Calculated properties

With r2SCAN, we obtain for interstitial O2 in amorphous In-Ga-O (In:Ga = 1:2) (charge -1, as a superoxide ion, with O bonded to Ga at 2.18 Å, Ga at 2.27 Å, and O bonded to Ga at 2.09 Å) (remark: a learned potential made the glass) a O-O bond length of 1.317 Å, a highest harmonic wavenumber of the defect's atoms, with the host held of 1172 cm-1 and a mean Bader charge of that O of -0.41 e.